First-principles data

tetragonal Bi<sub>2</sub>MgO<sub>6</sub>(110)/rhombohedral BaTiO<sub>3</sub>(11-20) was studied in r2SCAN+rVV10, where its work of separation equals 1.48 J/m², its shortest distance across equals 2.10 Å and its interface dipole equals 1.51 eV.

Cu(111)/corundum-type Al<sub>2</sub>O<sub>3</sub>(11−20) was studied in r2SCAN+rVV10, where its spacing equals 1.79 Å.

Within a dielectric-dependent hybrid + SOC, the PbZrO<sub>3</sub>/SrHf<sub>x</sub>Sn<sub>1−x</sub>O<sub>3</sub> (x = 0.5) heterojunction, pseudomorphic on SrZrO<sub>3</sub>(001) (remark: this method failed a lab check: barrier for electrons) is found to have an electron barrier from the first layer into the second of 1.541 eV.

Within r²SCAN, the a-SiO<sub>1.71</sub>N<sub>0.19</sub>/Ge interface (remark: a learned potential made the glass; this method failed its lab check) is found to have an insulator density of 2.292 g/cm³ and an insulator's optical permittivity of 2.270.

Within r2SCAN with HSE06 band edges, a-HfO<sub>2</sub> with an OsSr metal gate (remark: a learned potential made the glass; doubtful) is found to have a hole barrier of 4.506 eV.

R-3c NdAlO3(01-12) on R-3m Bi2GeTe4(0001) was studied in r2SCAN+rVV10, where its shortest distance across equals 2.04 Å.

orthorhombic PbZrO<sub>3</sub>(001) (distorted by relaxation)/cubic Ag(100) was studied in r2SCAN+rVV10 (remark: an idealized interface; this method failed its lab check), where its inverse interface capacitance with frozen ions equals 0.4 m²/F and its added equivalent oxide thickness with frozen ions equals 0.1 Å.

Within r2SCAN with hybrid band edges, amorphous Ti0.8Zr0.2O2 on Ge (remark: a learned potential made the glass; this method failed its lab check) is found to have an electron barrier of 1.219 eV and a hole barrier of 2.943 eV.

Within r²SCAN, a-Al<sub>2</sub>O<sub>3</sub> with a crystalline V<sub>3</sub>ZrN<sub>4</sub> metal gate (remark: a learned potential made the glass; this method failed its lab check) is found to have an effective work function of 3.510 eV.

monoclinic MoTe<sub>2</sub>(001)/monoclinic Y<sub>2</sub>SiO<sub>5</sub>(10-1) was studied in r2SCAN+rVV10, where its shortest distance across equals 3.02 Å and its interface dipole equals -0.82 eV.

tetragonal MgF<sub>2</sub>(101) covered by tetragonal GeO<sub>2</sub>(100) was studied in r2SCAN+rVV10 with HSE06 band edges, where its valence offset (film less substrate) equals 2.30 eV and its conduction offset (film less substrate) equals -3.59 eV.

Within r2SCAN+rVV10, cubic TiC(100)/hexagonal ZrNi<sub>3</sub>(10-10) is found to have a work of separation of 3.34 J/m², a shortest distance across of 1.95 Å and a contact potential of -0.25 eV.

Within r2SCAN+rVV10 with HSE06 band edges, TiSi<sub>2</sub>(010) (Cmcm) on top of cubic MgTe<sub>2</sub>(100) (remark: this method failed a lab check: a barrier's change between two metals on one substrate) is found to have an electron barrier of 0.33 eV and a hole barrier of 1.41 eV.

Within r2SCAN with HSE06 band edges, the Y<sub>5</sub>Ge<sub>3</sub>/Ge(001) interface is found to have an electron barrier of 0.32 eV and a hole barrier of 0.33 eV.

Within r2SCAN+rVV10, cubic ZrIr<sub>3</sub>(100)/monoclinic Al<sub>2</sub>O<sub>3</sub>(100) (remark: this method failed a lab check: work of separation) is found to have a work of separation of 1.54 J/m².

Within r2SCAN+rVV10, tetragonal Ba<sub>3</sub>In<sub>2</sub>O<sub>6</sub>(001)/tetragonal PbTiO<sub>3</sub>(210) is found to have a shortest distance across of 1.93 Å and an interface dipole of -1.61 eV.

Within r2SCAN+rVV10, P21/m MoTe2(001) on P3121 Se(10-10) is found to have a shortest distance across of 3.49 Å and an interface dipole of -0.07 eV.

monoclinic Pt<sub>5</sub>Se<sub>4</sub>(001) on top of tetragonal CsAgO(101) was studied in r2SCAN+rVV10 with HSE06 band edges (remark: this method failed a lab check: a barrier's change between two metals on one substrate), where its electron barrier equals 1.79 eV and its hole barrier equals 0.94 eV.

Pa-3 PdSb2(100) on F-43m NiMnSb(100) was studied in r2SCAN+rVV10, where its work of separation equals 2.07 J/m², its shortest distance across equals 2.45 Å and its contact potential equals 0.69 eV.

Within r2SCAN with HSE06 band edges, the VP/6H-SiC(000-1) interface (remark: this method failed its lab check) is found to have an electron barrier of 0.76 eV and a hole barrier of 2.15 eV.

Fm-3m PbSe(110) on P21/c SrNb2O6(010) was studied in r2SCAN+rVV10, where its work of separation equals 0.57 J/m², its shortest distance across equals 2.56 Å and its interface dipole equals 0.47 eV.

a Nb(110) contact to monolayer PbI<sub>2</sub> was studied in r2SCAN+rVV10 (remark: the sheet didn't stay whole), where its unrelaxed work of separation equals 2.467 J/m², its spacing equals 2.318 Å, its work function of the contact equals 4.680 eV and its change of vacuum level on adding the sheet equals -0.164 eV.

Within r2SCAN+rVV10, orthorhombic Si<sub>2</sub>N<sub>2</sub>O(110)/cubic TaC(100) (remark: an idealized interface; this method failed its lab check) is found to have an inverse interface capacitance with relaxed ions of -2.6 m²/F and an added equivalent oxide thickness with relaxed ions of -0.9 Å.

Within r2SCAN+rVV10 with HSE06 band edges, a Ru(10-10) contact to monolayer PdSe<sub>2</sub> (remark: the sheet didn't stay whole; this method failed a lab check: a barrier's change between two contacts, against spectra) is found to have an electron barrier of 1.223 eV and a hole barrier of 1.022 eV.

cubic AlAs(110) covered by tetragonal CdSnP<sub>2</sub>(110) was studied in r2SCAN+rVV10 (remark: not checked against measurements), where its valence offset (film less substrate) equals 0.22 eV and its conduction offset (film less substrate) equals -0.61 eV.

Within r²SCAN, Au in Ag is found to have a slope of the stacking-fault energy of 0.282 mJ/m² per at.%, a stacking-fault energy of the pure metal of 18.212 mJ/m² and a volume added per dissolved atom of 0.170 Å³.

hexagonal VP(10-10) on top of rhombohedral Sr<sub>2</sub>NBr(10-11) was studied in r2SCAN+rVV10 with HSE06 band edges (remark: this method failed a lab check: a barrier's change between two metals on one substrate), where its electron barrier equals 2.24 eV and its hole barrier equals 0.64 eV.

Within HSE06 + SOC, the GaAs<sub>1−x</sub>Sb<sub>x</sub> (x = 0.6875)/In<sub>x</sub>Al<sub>1−x</sub>As (x = 0.875) heterojunction, pseudomorphic on InP(110) is found to have an electron barrier from the first layer into the second of -0.559 eV, a hole barrier from the first layer into the second of 0.491 eV, a calculated first layer's gap of 0.693 eV and a calculated second layer's gap of 0.625 eV.

Within r2SCAN+rVV10, tetragonal MgF<sub>2</sub>(110)/orthorhombic BaMgF<sub>4</sub>(010) is found to have a work of separation of 0.59 J/m², a shortest distance across of 2.02 Å and an interface dipole of 2.11 eV.

Within r²SCAN, the Hf/GaSb(001) interface is found to have an interface energy of -0.01 J/m².

a Cd(10-10) contact to monolayer PdSe<sub>2</sub> was studied in r2SCAN+rVV10 with HSE06 band edges (remark: this method failed a lab check: a barrier's change between two contacts, against spectra), where its electron barrier equals 0.663 eV and its hole barrier equals 1.582 eV.

I-42d MgSiAs2(001) on I-42d MgGeAs2(001), fit 2 was studied in r2SCAN+rVV10 with dielectric-dependent hybrid r2SCAN band edges (remark: not checked against measurements), where its valence offset (film less substrate) equals -0.22 eV and its conduction offset (film less substrate) equals 0.07 eV.